Compound & Symmetry & System & Theory & Remark & Result \\
\hline
RuTlOCl4 & C2/m & sheet, 1 layer & r2SCAN & doubtful & average DOS within approximately ±0.2 eV of the Fermi level 0.421 states/eV per atom \\
MgPd2Ag6 & C2/m & (001) surface, 6.0 Å film & r2SCAN & - & average DOS within approximately ±0.2 eV of the Fermi level 0.322 states/eV per atom \\
Zn3SSe2 & Cc & Cl substituting for S, 1 in 6 & PBEsol & doubtful & ΔE$_{sub}$ 1.64 eV \\
PdCu5Zn6 & Cmmm & (010) surface, 11.4 Å film & PBEsol & - & work function φ 4.60 eV \\
HgGeSe & Pmn2$_{1}$, orthorhombic & (110) face, 6.6 Å thick film & PBEsol & - & ionization energy 4.60 eV \\
CuMgCa & Pbcm, orthorhombic & (100) face, 11.4 Å thick film & r2SCAN & doubtful & average DOS within approximately ±0.2 eV of the Fermi level 0.518 states/eV per atom \\
Ti2CN & P-1 & neutral C vacancy (site 1 of 2), 24-atom cell, from the pure elements & r2SCAN & - & E$_{f}$ 1.33 eV \\
Ga$_{4}$Rh$_{4}$Zr$_{3}$HfMg$_{4}$ & P$\bar{4}$3m, cubic & - & PBEsol & - & volume per atom 16.6 Å3/atom \\
BiCuSeTe & R$\bar{3}$m, rhombohedral & - & LDA & doubtful: it includes the strain energy of another functional's geometry & E$_{f}$ -0.08 eV atom⁻¹ \\
4Hb-tantalum(IV) selenide & - & Ni substitutional on Ta ($\mathrm{Ni_{Ta}}$) (site 2 of 2), 1 in every 12 substituted & HISS & - & maximum local spin moment 1.320 μB \\
UCoGa5 & P4/mmm & Ni substituting for Co, 1 in 4 & r²SCAN+rVV10 & doubtful: it includes the strain energy of another functional's geometry & ΔE$_{sub}$ -0.15 eV \\
CoFe$_{6}$ & R$\bar{3}$m, rhombohedral & neutral C interstitial ($\mathrm{C_{i}}$), Co-rich environment, 28 atoms per supercell & HSE06 & doubtful: it includes the strain energy of another functional's geometry & E$_{f}$ 2.05 eV \\